Computed values

With ωB97X-D3(BJ), we obtain for gaseous Mg(iPr-amd)2⁺ (doublet, cation of: bis(N,N'-diisopropylacetamidinato)magnesium) a Mg partial atomic charge (Hirshfeld) of 0.55 e, a least positive Hirshfeld charge on one N,N'-diisopropylacetamidinato ligand of -0.14 e, a most positive Hirshfeld charge on one N,N'-diisopropylacetamidinato ligand of 0.59 e, a Hirshfeld spin population on the Mg atom of 0.01, a lowest Hirshfeld spin population on one N,N'-diisopropylacetamidinato ligand of 0.00 and a highest Hirshfeld spin population on one N,N'-diisopropylacetamidinato ligand of 0.98.